An Au dopant on a Hf site (AuHf) in monoclinic hafnium dioxide (net spin 0 μB at charge -3 and 1 μB at charge -4) was studied in HISS (remark: it has rearranged away from the named sites; one charge is never the lowest (negative U); the host also self-traps holes; such values missed their lab check), where its emission width at 0 K (hole capture at charge -4) equals 0.51 eV. An O atom (bonded to 4 In at 2.11 to 2.64 Å) in amorphous In-Ga-Zn oxide (In:Ga:Zn = 4:1:1) (defect-free, quenched sample 4) was studied in HSE06 on r2SCAN geometries (remark: such values missed their lab check; a learned potential made the glass), where its quadrupole coupling C_Q of ¹⁷O equals -2.36 MHz.